{"compound": "ordered Mg0.5Cd0.5S0.5Se0.5", "space_group": "Pmm2", "system": "-1% equibiaxial strain in (001)", "method": "DFT-PBEsol", "energy relative to the unstrained cell [meV/atom]": 0.720, "mean in-plane stress, positive in tension [GPa]": -0.462}
{"compound": "ordered ZnS0.5Se0.5", "space_group": "P3m1", "system": "+2.25% equibiaxial strain in (0001)", "method": "Stillinger-Weber (force field)", "energy relative to the unstrained cell [meV/atom]": 8.920, "mean in-plane stress, positive in tension [GPa]": 2.914}
{"compound": "ReAu2Cl6", "space_group": "R-3", "method": "rVV10", "remark": "not the ground state; doubtful: the gap is so narrow that the bands may be inverted", "hole mass (harmonic mean over directions) [m_e]": 1.674}
{"compound": "tetragonal ZrOS", "system": "ε = -3% along [110], all other strain components zero", "method": "DFT-r2SCAN", "calculated band gap [eV]": 1.0}